Computed values

| Formula | Space group | Theory | Energy above hull [meV/atom] | Cohesive energy [eV/atom] | Density [g/cm³] | Formation energy with spin-orbit coupling [eV/atom] |
|---|---|---|---|---|---|---|
| NaPaI4 | C2/m | r²SCAN+rVV10 | 48 | 3.49 | 5.34 | -1.162 |